Computed values

BaNiPb2 (space group Cmcm) by r²SCAN → ΔH$_f$ -0.39 eV atom⁻¹
Ta$_2$WVO$_8$ (space group P3m1) by r²SCAN+rVV10 → ΔH$_f$ -2.33 eV atom⁻¹
C$_7$H$_4$BrNSe (space group P2$_1$) by r²SCAN+D3(BJ)-ATM → ΔH$_f$ 0.07 eV atom⁻¹
U2NiHgSn2 (space group P-6m2) by HSE06 (remark: doubtful: it includes the strain energy of another functional's geometry) → ΔH$_f$ -0.25 eV atom⁻¹